* aqueous TiF3-OTi(OH)3 + OH⁻ reaction (Ti–O cleavage, TiO2 cluster model), 3 more waters included explicitly, 1 mol dm⁻³ etchant, proceeds by hydrolysis: r2SCAN-D4/SMD//B3LYP-D4 (remark: this method missed its lab check; the change with temperature is unreliable; the metal has fewer neighbors than in many solids, so may react far more easily than its film; the metal may hold too few waters; ωB97M-V's barriers on metals are below measured ones; forms with a further bridge, which can be much lower, were left out) log10 of the Eyring rate per bond in s⁻¹ (80 °C, 1 mol/L of etchant) 6.5